compound & system & method & remark & result \\
\hline
polar orthorhombic (Pca21) ZrO$_{2}$ with Al on 12.5% of the cation sites and compensating vacancies on 3.12% of the O sites, with the dopants filling adjacent cation planes in turn, normal to the polar phase's b axis & stress-free Zr$_{28}$Al$_{4}$O$_{62}$ supercell, lowest-barrier unconstrained polarization reversal pathway found in 32 f.u. & r2SCAN+rVV10 & not checked against measurements; the polar phase is strongly distorted & polarization reversal barrier 86.7 meV per formula unit \\
polar orthorhombic HfO$_{2}$ (space group Pca2_1) with 6.25% of the cations replaced by Sr and 12.5% by Ta & unstressed, one Hf$_{26}$Ta$_{4}$Sr$_{2}$O$_{64}$ SQS, +P to −P along the lowest unconstrained path located, 32 f.u. switched & HSE06 on r2SCAN+rVV10 geometries & not checked against measurements; the saddle is unconfirmed & polarization reversal barrier 3.4 meV per formula unit \\
Hf$_{0.5}$Zr$_{0.5}$O$_{2}$ in the polar orthorhombic Pca2_1 structure with La replacing 3.12% and Gd replacing 3.12% of the cations, charge-balanced by vacancies on 1.56% of the O sites & zero pressure, single Hf$_{15}$Zr$_{15}$LaGdO$_{63}$ SQS realization, uniform (no nucleation or domain walls) switching via Pbcm with through-plane O displacement past the cations & r2SCAN+rVV10 & not checked against measurements & polarization reversal barrier 138.7 meV per formula unit; energy of the switched state relative to the initial state, with the dopant sites unchanged -3.3 meV per formula unit; P$_{s}$ along c (ΔP/2) 65.5 μC cm⁻² \\
vacancy-compensated Al-doped Pca2₁ HfO$_{2}$, Al on 12.5% of cation sites and vacancies on 3.12% of O sites & (111) epitaxial film, biaxial strain of 0%, alloy modelled by one Hf$_{28}$Al$_{4}$O$_{62}$ SQS, spatially uniform switching where the spacer layers turn polar and the polar layers turn into spacers & r2SCAN+rVV10 & not checked against measurements; a more distorted form of the stress-free polar phase is lower; another path to the same state is lower & polarization reversal barrier 28.5 meV per formula unit \\